DFT results

Task: estimate the HISS result for RuTlF6 (R-3m).
Answer: net moment 0.38 μB per atom

Task: estimate the r2SCAN result for a (001) film of EuVO4 (about 11 Å thick, with S for the outermost O).
Answer: net moment 1.08 μB per atom

Q: What does HSE06 give for Y2CoAl(110) surface (No. 123) (4.8 Å film)?
A: The net moment is 0.05 μB per atom.

Task: estimate the PBEsol result for Ni5Cu (No. 123).
Answer: net moment 0.47 μB per atom

Q: What does PBEsol give for Ir3Co4 (R3m)?
A: The net moment is 0.94 μB per atom.

Q: What does PBEsol give for the (110) surface of Rh5CoAl4 (P4/mmm) (6.3 Å film)?
A: The net moment is 0.30 μB per atom.

Q: What does PBEsol give for Ti4Fe3Rh (P4/mmm)?
A: The net moment is 0.05 μB per atom.

Task: estimate the LDA result for FePt3(100) surface (No. 139) (7.7 Å film).
Answer: net moment 1.01 μB per atom